Formula  Symmetry  Case  Theory  Remark  Result
cubic elemental tantalum  Im-3m, cubic  constant hydrostatic P = 8 GPa, tension ∥ [111], other σ_ij relaxed, σ and ε referenced to the state under P alone  r²SCAN  past the first instability in r2SCAN  lateral strain ε_lat parallel to [1-10] at 37.5% axial extension -9.0 %; lateral strain ε_lat parallel to [1-10] at 40% axial extension -9.6 %
reaction Ir(acac)3* → Ir(CH3C(O)CC(CH3)O)(acac)2* + H* on Ir(111) precovered with 23.6 B per nm²  -  1.61 nm² cell, acac: acetylacetonate  harmonic transition-state theory on RPBE//rev-vdW-DF2  the search may have missed a lower arrangement of the layer  log10 of the forward rate constant in s⁻¹ at 200 °C 1.6; log10 of the forward rate constant in s⁻¹ at 300 °C 3.6; log10 of the forward rate constant in s⁻¹ at 400 °C 5.0; log10 of the reaction probability per gas-surface collision at 300 °C -17.6
a-SiO2 (4.1 OH/nm²)  -  band of the skeletal bend at Si bonded to C and three O (mixed with the antisymmetric Si-O stretch of O bonded to C and Si; one mode per cell) at the reacting site after the step O-H* + Si(nPr)(OMe)3 → O-Si(nPr)(OMe)2* + MeOH, cell area 1.5 nm²  r2SCAN+rVV10  not checked against measurements; one small patch, and a learned potential made the glass; the product may have lower forms  per-cell infrared absorption intensity for light polarized normal to the surface 0.2 km/mol
amorphous InGaZnO_x (In/Ga/Zn molar ratio 2/1/1)  -  O atom (bonded to 1 In and 2 Ga; 2.77 Å from the defect) at interstitial H (charge +1; as a hydroxyl; nearest metals Ga at 2.3 Å, In at 2.4 Å, Ga at 2.5 Å, Ga at 2.8 Å and In at 3.0 Å)  LAK on r2SCAN geometries  such values missed their lab check; a learned potential made the glass  ¹⁷O NMR quadrupolar coupling parameter C_Q 4.33 MHz
hydroxylated monoclinic HfO2(-111), with 2.3 terminal OH and 2.3 bridging OH per nm²  -  reaction O-H* + AlMe3 → O-AlMe2* + CH4 (first ligand exchange), 1.31 nm² cell  transition-state theory on rev-vdW-DF2//r2SCAN+rVV10  r2SCAN+rVV10 missed its lab check on barriers  log10 of the rate constant in s⁻¹ from the adsorbed state at 100 °C 7.5; log10 of the rate constant in s⁻¹ from the adsorbed state at 200 °C 8.8; log10 of the rate constant in s⁻¹ from the adsorbed state at 300 °C 9.6; log10 of the rate constant in s⁻¹ from the adsorbed state at 400 °C 10.1
Al self-diffusion along the Σ3 (112)[1-10] symmetric tilt grain boundary in fcc Al  -  -  RPBE  the same calculation in r2SCAN missed its lab check  V_Al migration barrier along [1-10] 0.33 eV; V_Al migration barrier along [11-1] 0.44 eV; Al self-interstitial migration energy along [1-10] 0.29 eV; Al self-interstitial migration energy along [11-1] 0.30 eV
gaseous ethylene glycol  -  C atom (bonded to 2 H, O and C; one of 2 alike), single molecule in vacuum  HSE06 ΔSCF on r2SCAN+rVV10 geometries  -  C 1s BE (vs. E_vac, one-point calibration to experiment) 292.34 eV; C 1s CLS relative to C coordinated to 4 H in an isolated CH4 molecule 1.50 eV
La2Cu2In  P4/mbm  r2SCAN structure  LAK  -  ρλ along the a axis at constant λ 21.7 ×10⁻¹⁶ Ω m²; ρλ along the c axis at constant λ 13.7 ×10⁻¹⁶ Ω m²; resistivity scaling figure of merit ρλ (constant-λ approximation, from orientation-averaged σ) 18.2 ×10⁻¹⁶ Ω m²
bare RuAl(110)  -  Cl atom (in ClGe; bonded to Ge) of reacted GeCl4 (split into ClGe (on Ru) and 3 × Cl (on Al and Ru)), coverage 1.00 per nm²  r2SCAN on r2SCAN+rVV10 geometries  other products may be lower; a charge-transfer final state, so the main line may lie higher  final-state partial charge on Cl from Bader analysis, including the charge of the core hole 0.04 e; Bader electron gain ΔN of the adsorbate in response to core ionization (overestimates the transferred charge) 0.86
aqueous-phase [MoO3(C2H3O2)(C2H4O2)]−  -  distorted octahedral, singlet, ligand bound by 3 carboxyl O, protonated at carboxyl O; ligand, in any protonation state: acetate  ωB97M-V/SMD//B3LYP-D4 with no outer waters  -  HOMO energy -10.368 eV; energy of the lowest unoccupied molecular orbital (which may be diffuse) 0.559 eV; solvation energy from a continuum solvent model -279.5 kJ/mol; dipole moment in the center-of-mass frame 11.58 D
OH-terminated amorphous InGaZnO4 (6.9 OH nm⁻²)  -  C atom (bonded to 3 H and Zn; one of 2 alike) of intact adsorbed ZnMe2, areal coverage of 0.86 per square nanometer  r2SCAN+rVV10  one small patch, and a learned potential made the glass; the surface is metastable, as it has a lower form  distance from C to its nearest bonded H neighbour 1.09 angstrom; longest C-H bond distance 1.10 angstrom; interatomic distance between bonded C and Zn atoms 1.95 angstrom; Δz above the uppermost heavy atom of the adsorbate-free surface 0.7 angstrom
MoOCl4* + Si(CH3)3* → MoOCl3* + SiCl(CH3)3* on Mo(110)  -  -  harmonic transition-state theory on r2SCAN+rVV10//rev-vdW-DF2  the same calculation in rev-vdW-DF2 missed its lab check on barriers; the barrier may be far too high, as the path may not begin at the reactant's lowest pose; only an estimate, as no saddle converged  log10 of the forward rate constant in s⁻¹ at 200 °C, per site at unit coverages -13.3; log10 of the forward rate constant in s⁻¹ at 300 °C, per site at unit coverages -8.5; log10 of the forward rate constant in s⁻¹ at 400 °C, per site at unit coverages -5.1; log10 of the backward rate constant in site⁻¹ s⁻¹ at 300 °C and unit coverages -3.3
cubic copper  Fm-3m, cubic  uniaxial deformation normal to the (100) planes, Poisson effect suppressed  r²SCAN  past the first instability in r2SCAN  σ_true at 30% tensile strain 26.7 GPa; σ_true at 33% tensile strain 26.9 GPa; σ_true at 36% tensile strain 26.8 GPa; σ_true at 39% tensile strain 26.5 GPa; σ_true at 42% tensile strain 25.9 GPa
single Mo adatom on suspended graphene with a tetravacancy made by removing one C atom and its three neighbours, each of its 6 edge atoms terminated by one H  -  -  rev-vdW-DF2 on r2SCAN+rVV10 geometries  the same calculation in r2SCAN+rVV10 missed its lab check; a lower state that displaces an atom of the sheet isn't counted  binding energy at the most stable site, relative to the free atom (positive = bound) 2.00 eV; ΔE_min (ref. adatom on pristine sheet) -1.65 eV
rutile tin(IV) oxide  P4_2/mnm, tetragonal  (V_{O}–Al_{Sn}) defect complex, charge +2, spin 1/2, about Cs symmetry, nucleus: Sn with 6 O at 2.04 to 2.10 Å, 4.91 Å from the atom with the most spin, mean of 2 alike  HSE  -  integrated spin magnetization in the atom's Voronoi volume 0.000 electrons
formation of [SiH3(BH3)]⁻ and SiH2F(OH) from [SiH2(BH3)(SiH2OH)]⁻ and HF in aqueous solution  -  pure water as a continuum only, non-dissociated solutes at 1 mol/L  DLPNO-CCSD(T)/CBS//B3LYP-D4 plus ωB97M-V/SMD solvation  ωB97M-V favors borates' fluorination far too much, to judge by measurements; the continuum hydrates HF too weakly; continuum solvation is poor at so high a charge  Gibbs free energy of reaction at 25 °C -143.4 kJ/mol